- PbScAlSnO₆ (R3, #146): HSE06 (remark: doubtful: it includes the strain energy of another functional's geometry) energy of mixing from PbAl2SnO6 and PbSc2SnO6 in the R3 structure -11.14 meV/atom